DFT results

When BiLi9Sb2 in Immm, No. 71 (biaxially strained by +0.75% in the (001) plane) is calculated with HSE06, the a-axis lattice constant is 4.683 Å, the unit-cell edge length b is 6.602 Å, the unit-cell edge length c is 13.92 Å, the volumetric mass density is 3.975 g cm⁻³, the mean nearest-neighbour distance is 2.834 Å and the minimum first-shell coordination distance d_min of Li is 2.825 Å.